{"compound": "ZnIrNb", "space_group": "Pnma, #62", "method": "DFT (r2SCAN)", "bulk elastic modulus [GPa]": 150}
{"compound": "Mg₅Sr(11-21) slab", "space_group": "P6/mmm, #191", "method": "DFT (r2SCAN)", "E_vac − EF [eV]": 3.46}
{"compound": "ZnAlSbTe", "space_group": "R3m", "method": "hybrid DFT (HSE06)", "calculated Eg (direct) [eV]": 2.01, "calculated band gap with SOC [eV]": 1.77}
{"compound": "orthorhombic silver indium sulfide", "system": "Liᵢ", "method": "a hydrogen-like model (on r2SCAN's band mass)", "remark": "a hydrogen-like estimate", "EC − ED (DD-RSH-CAM) [eV]": 0.02, "depth of the deepest CTL from the closest band edge (DD-RSH-CAM functional) [eV]": 0.02}
{"compound": "calcium ferrite-type CaAl₂O₄", "space_group": "Pnma, #62", "method": "a fit to the RPA's screening (on r2SCAN's bands)", "screening parameter [Å⁻¹]": 1.50}
{"compound": "Zn₂Na₂Se₃", "space_group": "C2/c, #15", "method": "DFT (r2SCAN)", "volume per atom [Å³ per atom]": 23.2}
{"compound": "ordered Zr₀.₅Ti₀.₅N(110) slab", "space_group": "P4/mmm, #123", "method": "DFT (r2SCAN)", "remark": "on (110), with the saddle 0.04 eV below the gas", "dissociative adsorption barrier of gas-phase NH₃ (r2SCAN) [eV]": 0.00}
{"compound": "SnCaBa(100) slab", "space_group": "Pnma, #62", "method": "DFT (r2SCAN)", "surface energy γ [J/m²]": 0.57}
{"compound": "Sn₃Zr₅Si(10-10) slab", "space_group": "P6₃/mcm, #193", "method": "DFT (r2SCAN)", "r2SCAN-calculated energy of nondissociative adsorption of H₂ [eV]": -0.30}
{"compound": "AlSr₂SbO₆", "space_group": "Fm-3m, #225", "method": "r2SCAN+rVV10", "formation energy [eV/atom]": -2.87}
{"compound": "GaAuCu₃", "space_group": "Pnma, #62", "method": "DFT (r2SCAN)", "mass density [g/cc]": 11.38, "energy relative to competing phases [meV/atom]": 26, "cohesive energy Ec [eV/atom]": 3.67, "electronic density of states at the Fermi level N(EF) [per eV per atom]": 0.25}
{"compound": "MgZr31Ga16", "space_group": "Fmm2", "method": "DFT (r2SCAN)", "magnetic moment per atom [μB per atom]": 0.00}
{"compound": "Ca₅Sb₂Te₂", "space_group": "C2/m, #12", "method": "G0W0 from r2SCAN (with r2SCAN's spin-orbit coupling added)", "calculated smallest direct gap from G0W0 with spin-orbit coupling [eV]": 1.29, "calculated minimum direct gap minus fundamental gap from G0W0 with spin-orbit coupling [eV]": 0.00}
{"compound": "Os₃Mn₇", "space_group": "P2₁, #4", "system": "double counting: fixed, kelvin: 600", "method": "r2SCAN+DMFT at 600 K with a fixed double counting", "share of the density of states projected onto magnetic ions at the poorer gap edge in dynamical mean-field theory (0 if there is no gap or a wide band sets it) [%]": 0.00}
{"compound": "La4Pt2Bi", "space_group": "I-42d", "method": "DFT (r2SCAN)", "volume per atom [Å³ per atom]": 30.8}
{"compound": "Al₃Ta₅C", "space_group": "P6₃/mcm, #193", "system": "neutral V_Al", "method": "DFT (r2SCAN)", "net moment change per monovacancy (ΔM_vac) [μB]": 0.00}